Computed values

formula  system  method  remark  +2/+1 trap level above the In0.5Ga0.5As valence band edge [eV]
an O vacancy with added 2 H near the interface of Al2O3 on cation-terminated In0.5Ga0.5As(001)  0.1 Å into the In0.5Ga0.5As from interface 1, the upper cation-terminated (001) face of In0.5Ga0.5As against Al2O3  TASK  one site in one model; a metastable level in HSE06; the same calculation in HSE06 missed its lab check  0.60